AuAl<sub>2</sub> in #225, Au-rich by 0.2 at.% by PBEsol + dilute-defect thermodynamics (remark: the same calculation in r2SCAN missed its lab check on diffusion in compounds; a lower path may exist) → effective E<sub>a</sub> of diffusion by the divacancy mechanism at 300 °C, sum of formation and migration energies 4.75 eV